DFT results

Compound & Space group & Functional & V/N [Å³ per atom] \\
\hline
IrNiGeSi & P4mm & PBE & 13.7 \\